DFT results

formula, case, functional, remark, s contribution to the local spin moment in the PAW sphere [electrons], p contribution to the atom's net spin in its projector augmented-wave (PAW) sphere [electrons]
InGaZnO4 with an amorphous structure, "O atom (neighbours Ga at 1.94 Å (which has 5 O), Zn at 2.14 Å (5 O), In at 2.17 Å (5 O), In at 2.49 Å (3 O); 3.24 Å from the defect) at an O vacancy with one H 2.7 Å away (charge 0; as H on metal; the missing O was bonded to 1 In, 1 Ga and 1 Zn; the metals nearest to the vacant site are In at 2.0 Å, Zn at 2.1 Å, Zn at 2.3 Å, Zn at 3.1 Å and In at 3.2 Å)", r2SCAN meta-GGA, a learned potential made the glass; the structure isn't a minimum in HSE06; it may ionize in a larger cell; this form is never the stable one in HSE06, 0.004, 0.031